Task: estimate the rev-vdW-DF2 result for an ordered monolayer of the thiol C11H22S (R-SH → RS* + H*, R = undec-10-enyl, H* on a surface anion) on (-111) face of bare monoclinic HfO2 (areal density 4.58 nm⁻², 2-molecule supercell) (remark: this kind of calculation missed its lab check; such changes were mostly too negative; protons moved, so the layer isn't quite the equation's product).
Answer: ΔWF upon coating (vacuum-level offset, band bending not included) -0.48 eV